Calculated properties

formula & case & theory & remark & monolayer thickness (from the uncoated surface's top atom to the molecules', not counting H) [Å] \\
\hline
bare (110)-oriented tungsten surface & ordered monolayer of the phosphonic acid C6H7O3P (R-PO(OH)2 → RPO3H* + ½ H2, R = phenyl), 3.54 molecules per square nanometre, with 1 in the computational cell & rev-vdW-DF2 & this kind of calculation missed its lab check & 6.9 \\